DFT results

Li2PbZrF8 (space group I-4, No. 82) by r²SCAN => average Bader volume per Li atom 3.2 Å^3, average Bader volume per Pb atom 19.7 Å^3, average Bader volume per Zr atom 9.3 Å^3, average Bader volume per F atom 14.3 Å^3
TiZn2Ge (space group P4/mmm, No. 123) by r²SCAN => mean atomic volume 14.7 Å3/atom
RbNa(BF4)2 (space group R-3m) by r²SCAN => mean atoms-in-molecules (AIM) charge on Rb 0.94 e, mean atoms-in-molecules (AIM) charge on Na 0.93 e, mean atoms-in-molecules (AIM) charge on B 2.52 e, mean atoms-in-molecules (AIM) charge on F -0.86 e
Hg3NbF6 (space group P-31m) by r2SCAN+rVV10 => occupation n_5d per Hg atom 10, Hg 5d-band center vs. EF (occupied states) -7.08 eV, occupation n_4d per Nb atom 2.2, Nb 4d-band center vs. EF (occupied states) -6.83 eV, occupation n_2p per F atom 5.5, F 2p-band center vs. EF (occupied states) -5.26 eV
Ca2Cu5Ga4 (space group Fmmm, No. 69) by r²SCAN => Ca-site Vzz 1.69 ×10²¹ V/m², asymmetry parameter of the electric field gradient at Ca 0.23, modulus of the calcium nuclear quadrupole coupling e²Qq/h 1.67 MHz, highest pure quadrupole resonance frequency of calcium 0.355 MHz, Ga-site Vzz -8.54 ×10²¹ V/m², asymmetry parameter of the electric field gradient at Ga 0.36
Bi2FeGaO6 (space group P21/c, No. 14) by r2SCAN+U => energy above the hull (EAH) 57 meV/atom, ρ_calc 8.94 g cm⁻³, formation energy with SOC -1.507 eV per atom
CuSbS2 (space group C2/c, No. 15) by r²SCAN => shortest Cu–S bond length 2.19 angstrom, shortest Sb–S bond length 2.47 angstrom
MgSn2O2(PO4)2 (space group Fdd2, No. 43) by r²SCAN => occupation n_2p per O atom 5.1, occupied O 2p band centre relative to the VBM -2.49 eV
CrFe2Ni9 (space group P4/mmm, No. 123) by r²SCAN => real dielectric function ε1(633 nm) -12, Im(ε) at 633 nm 35
Y4GaC2Bi (space group P-6m2, No. 187) by r²SCAN => electronic density of states at the Fermi level N(EF) 0.20 per eV per atom
Ba2GdInSe5 (space group Cmc21, No. 36) by r2SCAN+rVV10 => G 22.7 GPa, Young's modulus 57.3 GPa, Poisson's coefficient ν 0.26, ρ_calc 5.81 g cm⁻³, bulk modulus B 39.4 GPa, universal elastic anisotropy (AU) 0.53
ScCuIn2 (space group Cmcm) by r²SCAN => second-order elastic constant C11 141 GPa, second-order elastic constant C12 43.3 GPa, second-order elastic constant C13 81.9 GPa, second-order elastic constant C22 141 GPa, second-order elastic constant C23 52.6 GPa, second-order elastic constant C33 130 GPa